Calculated properties

formula & symmetry & case & theory & remark & bulk modulus [GPa] \\
\hline
hexagonal YZn2Al & P63/mmc, #194 & in the unit cell of YPd2Al & PET-MAD-S 1.6 (machine-learned potential) & - & 69 \\
FeIr3 & Pm-3m & - & GGA-PBEsol & not the ground state; doubtful & 369 \\
trigonal ZrHfSnS6 & P3m1, #156 & - & rev-vdW-DF2 & - & 37 \\
orthorhombic PbZn3Se3Te & Imm2, #44 & - & PET-OMAD-S (machine-learned potential) & - & 37 \\